Computed values

## ZB gallium arsenide, point defect Re_Ga, chemical potentials referenced to the elemental phases
rev-vdW-DF2 with HSE06 band edges results
remark: not checked against measurements
defect formation energy E^f for a mid-gap Fermi level: 3.15 eV
lowest-formation-energy charge state at midgap: 0.00 e